First-principles data

compound, symmetry, method, bulk modulus [GPa]
LaCdPS, "R-3m, #166", SevenNet-0 (machine-learned potential), 67